According to r2SCAN+rVV10, C8H12O2S (#4) has a b-axis hole mass mh,b of 16 m0 and a hole eff. mass (a direction) of 39 m0. According to r2SCAN meta-GGA, MgPuN2 (#12) has a b-axis hole mass mh,b of 2.1 m0, a hole eff. mass (a direction) of 13 m0 and an effective mass of holes along c* of 39 m0. According to r2SCAN+rVV10, YInTeSe (#160) has an effective mass of holes in the a–b plane of 0.35 m0 and a hole mass parallel to the c-axis of 0.15 m0. According to r2SCAN+rVV10, Fr2Rb2OAt2 (#139) has an effective mass of holes in the a–b plane of 1.3 m0. According to r2SCAN meta-GGA, Na2TlInS4 (#10) has a b-axis hole mass mh,b of 0.78 m0, a hole effective mass at 4° from the a axis of 1.4 m0 and a hole effective mass mh* at 4° from the (001) normal of 9.9 m0. According to r2SCAN meta-GGA, Nb2Co2GaSb (#122) has an effective mass of holes in the a–b plane of 0.54 m0 and a hole mass parallel to the c-axis of 1.5 m0. At the r2SCAN+rVV10 level, MgCrO4·5H2O (#2) shows a hole effective mass at 10° from the a axis of 16 m0, a m*h (25° off [011]) of 26 m0 and a m*h (15° off [01−1]) of 47 m0. At the r2SCAN meta-GGA level, Gd2(C2O4)(HPO3)2·4H2O (#2) shows an effective hole mass along a direction tilted 5° from the c axis of 6.2 m0 and a m*h (23° off [1−10]) of 45 m0. According to r2SCAN meta-GGA, Sr2ZnRhO6 (#87) has an effective mass of holes in the a–b plane of 2.4 m0 and a hole mass parallel to the c-axis of 2.8 m0. According to r2SCAN+U+rVV10, CsTl2MnCl5 (#140) has an effective mass of holes in the a–b plane of 0.93 m0 and a hole mass parallel to the c-axis of 26 m0. According to r2SCAN+rVV10, TlAg2SnBr8 (#2) has a mh* (7° from b*) of 3.4 m0, a m*h (8° off [101]) of 9.4 m0 and a m*h (24° off [1−1−1]) of 43 m0. At the r2SCAN meta-GGA level, Li2Sc2NiPdPb2 (#115) shows an effective mass of holes in the a–b plane of 0.36 m0 and a hole mass parallel to the c-axis of 0.37 m0. At the r2SCAN meta-GGA level, monoclinic Ba2CuSi2O7 shows a m*h (10° off [101]) of 3.5 m0 and a m*h (11° off [10−1]) of 8.3 m0. According to r2SCAN+rVV10, BaAg2Cl8 (#97) has an effective mass of holes in the a–b plane of 4.4 m0 and a hole mass parallel to the c-axis of 3.0 m0. According to r2SCAN meta-GGA, BaZnOSe (#63) has a hole mass parallel to the c-axis of 0.36 m0, a b-axis hole mass mh,b of 1.5 m0 and a hole eff. mass (a direction) of 1.9 m0. According to r2SCAN meta-GGA, AgAlSiO4 (R3c) has an effective mass of holes in the a–b plane of 34 m0 and a hole mass parallel to the c-axis of 3.3 m0. According to r2SCAN meta-GGA, Rb3(B12H12)Br (#166) has an effective mass of holes in the a–b plane of 3.2 m0 and a hole mass parallel to the c-axis of 4.3 m0. According to r2SCAN meta-GGA, Ca2AlF8 (#12) has an effective hole mass along a direction tilted 3° from the c axis of 14 m0, a b-axis hole mass mh,b of 16 m0 and a valence-band hole effective mass at an angle of 3° to the reciprocal axis a* of 31 m0. According to r2SCAN+rVV10, Na3Ac3US8 (R-3m) has an effective mass of holes in the a–b plane of 2.3 m0. According to r2SCAN+rVV10, FrKH2 (#166) has an effective mass of holes in the a–b plane of 1.2 m0 and a hole mass parallel to the c-axis of 0.42 m0. At the r2SCAN+U level, Yb2Be2NiSi2O10 (#14) shows a hole effective mass mh* at 13° from the (001) normal of 6.0 m0, a b-axis hole mass mh,b of 9.7 m0 and a hole effective mass at 13° from the a axis of 23 m0. At the r2SCAN meta-GGA level, magnesium molybdate (#13) shows an effective hole mass along a direction tilted 3° from the c axis of 2.2 m0, a b-axis hole mass mh,b of 2.9 m0 and a valence-band hole effective mass at an angle of 3° to the reciprocal axis a* of 3.7 m0. According to r2SCAN meta-GGA, HgBeSe2 (#115) has an effective mass of holes in the a–b plane of 0.59 m0 and a hole mass parallel to the c-axis of 0.63 m0. At the r2SCAN meta-GGA level, monobasic potassium phosphate (#13) shows a hole effective mass at 12° from the a axis of 17 m0.